Calculated properties

Calculations on Mg2Zn2S3Te (space group Cm, #8) with PET-MAD-S 1.6 (machine-learned potential) yield an E_f of -1.15 eV atom⁻¹.
Calculations on HfZrPt12Ag2 (space group I4/mmm, #139) with PET-OMat-S (machine-learned potential) yield an E_f of -0.56 eV atom⁻¹.